NaIrO3 (R-3)
functional: r2SCAN meta-GGA
incompressibility: 91 GPa